## Ag₄Se (P3̄m1)
r2SCAN+rVV10 results
enthalpy of formation: 0.10 eV per atom

## Mn₃Fe₉O₁₆ (P2)
DFT-HSE06 results
enthalpy of formation: -1.80 eV per atom

## LiAg2VO4 (Pmn21)
DFT-r2SCAN results
enthalpy of formation: -1.64 eV per atom

## Rb₃Ba₅Ni₄Ir₄O₂₄ (P6̄m2)
DFT-r2SCAN results
enthalpy of formation: -1.63 eV per atom

## AlGeBO₅ (Pnnm)
DFT-r2SCAN results
enthalpy of formation: -2.46 eV per atom

## Hg3AsSe4I (P63mc)
r2SCAN+rVV10 results
enthalpy of formation: -0.25 eV per atom

## ReP (P-6m2)
r2SCAN+rVV10 results
enthalpy of formation: -0.15 eV per atom

## MgMnN₂ (R3̄m), no spin
DFT-r2SCAN results
enthalpy of formation: -0.42 eV per atom

## Fe₂Ni₂Ir (Pmma)
DFT-r2SCAN results
enthalpy of formation: -0.08 eV per atom

## ZrMoO₅ (P2₁/c)
r2SCAN+rVV10 results
enthalpy of formation: -2.82 eV per atom

## V2MoO7 (Cc)
r2SCAN+U+rVV10 results
enthalpy of formation: -2.20 eV per atom

## TcMn₄Os₅ (P4/mmm)
DFT-r2SCAN results
enthalpy of formation: -0.03 eV per atom

## Sr2TeO5 (Pna21)
DFT-r2SCAN results
enthalpy of formation: -2.33 eV per atom

## Li₂FeP₄O₁₂ (Pc)
r2SCAN+U results
enthalpy of formation: -2.42 eV per atom

## NiCoSe₄ (P2/m)
DFT-r2SCAN results
enthalpy of formation: -0.32 eV per atom

## K₃SrF₅ (P4/nmm)
DFT-r2SCAN results
enthalpy of formation: -3.33 eV per atom

## RuNb₂O₅ (P2₁/m)
DFT-r2SCAN results
enthalpy of formation: -2.42 eV per atom

## Cu8Bi (Pmma)
DFT-r2SCAN results
enthalpy of formation: 0.15 eV per atom

## Co₅Pt (R32)
DFT-r2SCAN results
enthalpy of formation: -0.03 eV per atom

## BaNiInO4 (P3)
r2SCAN+U results
enthalpy of formation: -1.88 eV per atom

## SrAgNbO₄ (Cc)
DFT-r2SCAN results
enthalpy of formation: -2.53 eV per atom

## Fe₃CrO₈ (Cmmm)
DFT-r2SCAN results
enthalpy of formation: -1.57 eV per atom

## SrZn₂MoN₄ (Pna2₁)
DFT-r2SCAN results
enthalpy of formation: -0.52 eV per atom

## Ba₃Re₂O₇ (Cmcm)
DFT-HSE06 results
enthalpy of formation: -2.21 eV per atom